Computed values

When Mg<sub>2</sub>Au<sub>4</sub>Se<sub>5</sub>S<sub>3</sub> [P1] is calculated with optPBE-vdW (remark: doubtful: it includes the strain energy of another functional's geometry), the mixing enthalpy with respect to I41/a MgAu<sub>2</sub>Se<sub>4</sub> and I41/a MgAu<sub>2</sub>S<sub>4</sub> is 2.204 meV atom⁻¹.